DFT results

RPBE gives the Σ5 (310)[001] symmetric tilt grain boundary in C11b WSi2 (remark: not checked against measurements) a work of separation of 3.36 J/m².
RPBE gives the symmetric Σ17 (223) [1-10] tilt boundary in body-centered cubic niobium (remark: not checked against measurements) a work of separation of 3.57 J/m².
HISS gives a doubly H-occupied O vacancy in amorphous indium zinc oxide (In/Zn = 1/3) (site-averaged) (remark: a learned potential made the glass; not checked against measurements) a reaction energy per H of filling the vacancy from H2 gas (negative if favourable) (charge 0 when empty and 0 when filled, Fermi level at the conduction band minimum) of 0.06 eV and a reaction energy per H of filling the vacancy from H2 gas (negative if favourable) (charge +2 when empty and 0 when filled, Fermi level at the conduction band minimum) of 0.08 eV.
B2GP-PLYP-D3(BJ)//ωB97X-D3(BJ) gives the gas-phase ion-pair formation e⁻ + SiF(OMe) → SiF⁺ + OCH3⁻ + e⁻ (remark: not checked against measurements) a thermochemical threshold energy at 0 K of 10.80 eV.
r²SCAN+rVV10 predicts that an isolated GaN(0001) slab of 2 cation planes built from the P6_3mc wurtzite phase (2 by 2 cell, the positive face taking up 3 F⁻ and the negative face the same number of H⁺ for every 35 Å²) (remark: the same calculation in HSE06 missed its lab check; sensitive to the arrangement of H; the k-mesh can miss a band edge) has an ionisation energy (from the bulk band edge, polarization's positive face) of 7.33 eV and an ionisation energy (from the bulk band edge, polarization's negative face) of 4.41 eV.
ωB97M-V//r²SCAN+rVV10 gives SiH2 adsorbed on α-quartz SiO2(0001) with 9.7 geminal silanols per nm² (coverage 0.70 per nm², intact) (remark: the same calculation in r2SCAN+rVV10 missed its lab check) an adsorption energy (negative if bound) of -0.91 eV.
PBEsol ΔSCF on r²SCAN+rVV10 geometries predicts that bare (001) β-Mo$_{2}$N (remark: its lab check passed, but had no case like this) has a core-level N 1s binding energy (interior line, in the bulk, from the Fermi level, calibrated to one measured line) of 398.41 eV.
rev-vdW-DF2 predicts that the reaction CH3CH(CH3)NC(CH3)NC(CH2)CH3* → CH3CH(CH3)NC(CH3)NC(CH)CH3* + H* on Co/Si-terminated CoSi(100) has a C-H distance in the transition state (breaking bond) of 1.90 Å, a magnitude of the transition state's imaginary frequency (rigid slab) of 336 cm-1, a net Bader charge on the adsorbate in the transition state of -1.02 e and a zero-point correction to the forward barrier of -0.15 eV.
HSE06 on r²SCAN geometries predicts that an H atom (of a hydroxyl; nearest O at 1.007 and 1.62 Å; its O has In at 2.17 Å (which has 6 O), In at 2.21 Å (6 O), In at 2.34 Å (6 O)) at interstitial H (charge -1; as a hydroxyl; nearest metals In at 2.4 Å, In at 2.6 Å, In at 2.7 Å, In at 2.8 Å and Ga at 3.1 Å) in amorphous In-Ga mixed oxide with a molar In-to-Ga ratio of 2:1 (remark: such values missed their lab check, which had only other elements; a learned potential made the glass; metals trap two of the electrons, and in HSE06 such forms are almost never as stable as charge +1) has a quadrupole coupling C_Q of ²H of 0.181 MHz and a field-gradient asymmetry η of 0.07.
LDA predicts that t-Hf$_{0.5}$Zr$_{0.5}$O$_{2}$ (space group P42/nmc) co-doped with 12.5% La and 6.25% Ce on cation sites plus 3.12% compensating V_O per O site (unstressed, disorder represented by a single Hf$_{13}$Zr$_{13}$La$_{4}$Ce$_{2}$O$_{62}$ quasirandom cell) (remark: the same calculation in r2SCAN+rVV10 missed its lab check; the tetragonal cell is distorted, and is tetragonal only on average) has a mean static permittivity (at fixed strain) of 29.1, a lowest principal static permittivity (at fixed strain) of 26.9, a middle principal static permittivity (at fixed strain) of 28.4 and a highest principal static permittivity (at fixed strain) of 32.0.
PBE0-D3(BJ) on r²SCAN+rVV10 geometries predicts that the reaction Si-N + HF → Si-F + H-N of one molecule with one Si-N bond in amorphous Si4O5N2 (at one 1.62 Å bond picked for a low transition state, with the attacked Si bonded to 3 N and 1 O, and the leaving N to 2 Si at an angle of 142° to the bond) (remark: a learned potential made the glass; the highest of 3 saddles; the attacked bond doesn't fully break; a higher saddle may lie on the way) has a theoretical gap of the cell at Γ (at the transition state) of 6.43 eV.
r2SCAN predicts that the Ir(fcc)/Mo(bcc, 7 ML)/Ir(fcc) stack in the (111)/(110)/(111) orientation (lowest layer named first, shared in-plane supercell holding 15:14:15 surface cells, peak strain 1.4%, angle between close-packed rows across the lower interface 11°, across the upper 11°, metal on both sides oriented alike) (remark: an idealized interface) has a net Bader charge per area of the lower Ir of -4.9 e/nm², a net Bader charge per area of the Mo of 9.8 e/nm² and a net Bader charge per area of the upper Ir of -4.9 e/nm².
rev-vdW-DF2//r²SCAN+rVV10 gives the reaction O-H* + Hf(MeCp)2Me(OMe) → O-Hf(MeCp)2Me* + MeOH (Hf(MeCp)2Me(OMe) = methoxo(methyl)bis(methylcyclopentadienyl)hafnium) at a full inhibitor layer of butylphosphonic acid (bound by BuPO3H2 + OH* → PC4H10O3* + H2O; 3.3 per nm²), less one molecule per cell, on a-HfO$_{2}$ (6.7 OH/nm²) (in-plane cell area 1.19 nm²) (remark: not checked against measurements; a product has no bond to the surface, and might desorb; one patch of a glass that a learned potential made) a reaction energy (from the separated reactants to the adsorbed products) of -0.28 eV and a reaction energy (from the separated reactants to the separated products) of 0.19 eV.
RPBE gives the L12 Al3Sc(111) / 8.1 O atoms per nm² / L12 Al3Sc(111) junction (listed from the bottom up, close-packed rows parallel, the two leads aligned) (remark: the same calculation in r2SCAN missed its lab check; an idealized interface; a lower structure may exist) a work of separation (at the weakest cut) of 0.90 J/m².
r²SCAN+rVV10 predicts that a single Ru adatom on the Mo(110) surface alloy with 25 at.% Bi in the outermost layer (remark: this method missed its lab check on metal adatoms; the added element's arrangement is assumed; one such structure, met by chance) has an adsorption energy from the free atom, once it has entered or rearranged the surface of -7.094 eV.
r2SCAN gives an In atom (bonded to 6 O; 3.93 Å from the defect) at an O vacancy (charge +2; the missing O was bonded to 1 Ga and 3 Zn; nearest metals Zn at 2.1 Å, Ga at 2.3 Å, Zn at 2.5 Å, Zn at 2.6 Å and Zn at 3.1 Å) in non-crystalline In–Ga–Zn oxide with [In]:[Ga]:[Zn] = 1:3:6 (remark: such values missed their lab check, which had only other elements; a learned potential made the glass; includes a lasting rearrangement of the glass) a quadrupole coupling C_Q of ¹¹⁵In of 138 MHz and a field-gradient asymmetry η of 0.28.